First-principles data

Crystal, Symmetry, System, Functional, Remark, Result
monoclinic AsP3S2Te4, "Cm, monoclinic", -, DFT-LDA, -, calculated band gap 0.40 eV
orthorhombic BiNiTe, "Pmn2_1, orthorhombic", "Co on the Ni site, substitution level 1/8", DFT (r2SCAN), -, substitution energy 0.42 eV
orthorhombic BiCs2K2O12Ta3, "Fmmm, orthorhombic", -, MACE-MPA-0 (machine-learned potential), -, formation energy -2.29 eV per atom
Mn5Si, P-62m, -, DFT (r2SCAN), -, elastic constant C33 540.3 GPa; elastic constant C44 76.40 GPa; Poisson's ratio (Hill average) 0.356; longitudinal speed of sound in a polycrystal 7.270 km/s; transverse speed of sound in a polycrystal 3.433 km/s; elastic Debye temperature 524.2 K
orthorhombic Ge2NiY(100) surface, "Cmcm, orthorhombic", thickness t = 10.1 Å, HSE03, -, work function 4.13 eV
BaPd2InGe, P4/nmm, "(100) surface, 6.7 Å film", DFT (r2SCAN), -, density of states within about 0.2 eV of the Fermi level 0.536 states/eV per atom
orthorhombic ordered Ba1.5Sr2.5CaZn, "Imm2, orthorhombic", -, PET-OMat-S (machine-learned potential), -, volume 46.3 Å³ per atom
tetragonal AgLi2NaRb4Te4, "I-42m, tetragonal", -, DFT (PBEsol), -, transverse speed of sound in a polycrystal 1.562 km/s; elastic Debye temperature 162.0 K
trigonal Bi4InSe7, "P-3m1, trigonal", -, r2SCAN+SOC, -, density of states within about 0.4 eV of the Fermi level 0.284 states/eV per atom
Mg2Zn5FeSe4Te4, P3m1, middle pair, DFT (r2SCAN), -, net spin moment of the cell 8 μB; largest spin moment on one atom 3.465 μB
rock-salt cadmium oxide, -, -, DFT (r2SCAN), "doubtful: the average over energy may be far from the value at the Fermi level itself, and can even change the other way", density of states within about 0.4 eV of the Fermi level 0.237 states/eV per atom
trigonal AlHfNiPd(10-10) surface, "P-3m1, trigonal", thickness t = 10.8 Å, hybrid DFT (HSE06), doubtful: it includes the strain energy of another functional's geometry, surface energy 2.34 J/m²